First-principles data

- Ir3RhIn4 in I4/mmm, neutral Ir vacancy (14-fold site), 32-atom cell: PBEsol density of states N(E) averaged over approximately E_F ± 0.4 eV 0.475 states/eV per atom
- monoclinic ordered Al₀.₅Ga₀.₅BiS₂ in C2/m: r2SCAN density of states N(E) averaged over approximately E_F ± 0.4 eV 0.106 states/eV per atom
- trigonal Sn₆CuAu₅ in P3̄1m: r2SCAN density of states N(E) averaged over approximately E_F ± 0.4 eV 0.341 states/eV per atom
- trigonal AlB₇P₆As₂ in P3m1: LDA density of states N(E) averaged over approximately E_F ± 0.4 eV 0.150 states/eV per atom
- Ba3In2Sn3 in P21/m, Bi substituting for Sn (9-fold site), 1 in 12: r2SCAN density of states N(E) averaged over approximately E_F ± 0.4 eV 0.410 states/eV per atom
- Lu2Ru2O7 in Fd-3m: TM density of states N(E) averaged over approximately E_F ± 0.4 eV 0.351 states/eV per atom, DOS spin polarization near E_F -76.31 %, maximum local spin moment 1.538 μB
- trigonal Al₃Pt₂ in P3̄m1, Ga_Pt center, 1-in-18 replacement: PBEsol density of states N(E) averaged over approximately E_F ± 0.4 eV 0.169 states/eV per atom
- orthorhombic Sn₃GaLa₄ in Pmm2: TM density of states N(E) averaged over approximately E_F ± 0.4 eV 0.830 states/eV per atom
- TaAu5 in P4/mmm, neutral Au vacancy (site 2 of 3), 24-atom cell: HSE06 density of states N(E) averaged over approximately E_F ± 0.4 eV 0.384 states/eV per atom
- YLu2Sc3Pd6 in Immm: r2SCAN+D3(BJ)-ATM density of states N(E) averaged over approximately E_F ± 0.4 eV 0.595 states/eV per atom
- Mg5La2Y in C2/m, Zr substituting for Y, 1 in 4: WC density of states N(E) averaged over approximately E_F ± 0.4 eV 0.844 states/eV per atom
- Sr2Pt3Ga4Sn in P-4m2: optB88-vdW density of states N(E) averaged over approximately E_F ± 0.4 eV 0.465 states/eV per atom
- trigonal Sn₂Sc₆Ge in P31m: PBEsol density of states N(E) averaged over approximately E_F ± 0.4 eV 1.324 states/eV per atom
- cubic BiCu₄Ag in F4̄3m, Pt_Ag center, 1-in-4 replacement: rev-vdW-DF2 (remark: doubtful) density of states N(E) averaged over approximately E_F ± 0.4 eV 0.304 states/eV per atom
- cubic RuTa₁₅ in Pm3̄m, neutral v_Ta center (site 4 of 4), 32-atom supercell: r2SCAN density of states N(E) averaged over approximately E_F ± 0.4 eV 1.068 states/eV per atom
- IrCo3Ag3Cu in P-4m2: LDA density of states N(E) averaged over approximately E_F ± 0.4 eV 1.100 states/eV per atom, DOS spin polarization near E_F -58.23 %, maximum local spin moment 1.710 μB
- hexagonal Sn₃La₃Ca₂ in P6₃/mcm, neutral Hᵢ center, 32-atom supercell: vdW-DF-cx density of states N(E) averaged over approximately E_F ± 0.4 eV 0.506 states/eV per atom
- In2SnGeTe4 in P2/m, neutral Ge-on-In antisite (site 2 of 2), 32-atom cell: r2SCAN+rVV10+SOC density of states N(E) averaged over approximately E_F ± 0.4 eV 0.352 states/eV per atom
- La4SbSe2S in Imma, neutral Sb-on-S antisite, 32-atom cell: r2SCAN density of states N(E) averaged over approximately E_F ± 0.4 eV 0.493 states/eV per atom
- orthorhombic Sc₄P₃S in Cmmm: PBEsol density of states N(E) averaged over approximately E_F ± 0.4 eV 0.240 states/eV per atom
- CaCu2Au2Al8 in C2/m: r2SCAN density of states N(E) averaged over approximately E_F ± 0.4 eV 0.217 states/eV per atom
- ZrTa2Al4 in I4/mmm, neutral Ta vacancy, 28-atom cell: HSE06 density of states N(E) averaged over approximately E_F ± 0.4 eV 0.373 states/eV per atom
- hexagonal Ru₃Sc₃BP₂ in P6̄2m, Cu_Ru center, doped with 16.7% copper: OFR2 density of states N(E) averaged over approximately E_F ± 0.4 eV 0.350 states/eV per atom
- orthorhombic IrMo₃Ta₄ in Pmmm, Hf_Ta center (next to 4 Ir and 4 Mo), doped with 25% hafnium: HSE06 (remark: doubtful: the average over energy may be far from the value at the Fermi level itself, and can even change the other way) density of states N(E) averaged over approximately E_F ± 0.4 eV 0.503 states/eV per atom
- cubic V₂Ti in Fd3̄m, neutral Va_Ti center, 24-atom supercell: optB88-vdW density of states N(E) averaged over approximately E_F ± 0.4 eV 1.510 states/eV per atom
- La2PtPdP2 in P-6m2, As substituting for P (next to 3 Pd), 1 in 8: r2SCAN density of states N(E) averaged over approximately E_F ± 0.4 eV 0.335 states/eV per atom
- rhombohedral AlAgMo₃Nb₃ in R3: PBEsol density of states N(E) averaged over approximately E_F ± 0.4 eV 1.054 states/eV per atom
- Rh7Pt5 in C2/m, Fe substituting for Rh (next to 5 Pt and 7 Rh), 1 in 21: PBEsol density of states N(E) averaged over approximately E_F ± 0.4 eV 1.454 states/eV per atom, DOS spin polarization near E_F 3.70 %, total magnetization of the cell 4.371 μB, maximum local spin moment 3.094 μB
- tetragonal Cu₂Ag₅ in I4/mmm, Li_Ag center (site 3 of 3), 1-in-25 replacement: r2SCAN+D4 density of states N(E) averaged over approximately E_F ± 0.4 eV 0.270 states/eV per atom
- triclinic Ga₃PtY₄ in P1: PBEsol density of states N(E) averaged over approximately E_F ± 0.4 eV 0.815 states/eV per atom
- cubic AlCo₂Zr in Fm3̄m: PBEsol density of states N(E) averaged over approximately E_F ± 0.4 eV 0.602 states/eV per atom, DOS spin polarization near E_F 31.36 %, maximum local spin moment 0.559 μB
- Sc3Ir3Ge2Si in P31m, Pt substituting for Ir, 1 in 9: r2SCAN+SOC density of states N(E) averaged over approximately E_F ± 0.4 eV 0.335 states/eV per atom